Calculated properties

Crystal, Case, Method, Remark, Result
"In-Ga-Zn oxide (amorphous, 1:1:4 metal atomic ratio)", "O atom (bonded to 4 Zn; 3.51 Å from the defect) at an O vacancy holding one H (charge -1; as H on metal; the missing O was bonded to 1 In and 2 Zn; nearest metals Zn at 1.6 Å, Zn at 1.8 Å, In at 1.8 Å, In at 2.8 Å and Zn at 2.8 Å)", r²SCAN, "such values missed their lab check; a learned potential made the glass; metals trap two of the electrons, and in HSE06 such forms are almost never as stable as charge +1", C_Q(¹⁷O) 0.93 MHz; quadrupole asymmetry parameter η 0.64
"initially bare Rh(111), after adsorbing 16.1 O per nm²", "reaction H2O(g) → O(surface) + H2(g), 0.75 nm² cell", rev-vdW-DF2//r2SCAN+rVV10, r2SCAN+rVV10 missed its lab check; r2SCAN+rVV10's magnetism here may be an artefact, mean ΔE_rxn from zero up to this coverage 1.08 eV